First-principles data

orthorhombic Be10Si3O16 [Pmn2_1], temperature: 300 | Boltzmann equation in PET-MAD, on a structure that the potential relaxed and DFT didn't | MLIP-BTE ⟨κ_lat⟩ at 300 K 72.54 W/m-K | κ_ph at 300 K along the most thermally conductive direction, from the BTE using a machine learning potential (MLP) 96.08 W/m-K | lattice thermal conductivity along the least conductive direction at 300 K (BTE, machine-learned potential) 60.44 W/m-K | MLIP-based Boltzmann-transport lattice thermal conductivity anisotropy (highest/lowest direction) at 300 K 1.59 | mean phonon thermal conductivity κ_ph at 300 K for isotopically pure material (Boltzmann transport, machine-learned force field) 73.30 W/m-K | mean ratio of phonon linewidth to phonon frequency at 300 K from the Boltzmann equation with MLIP force constants 0.28 %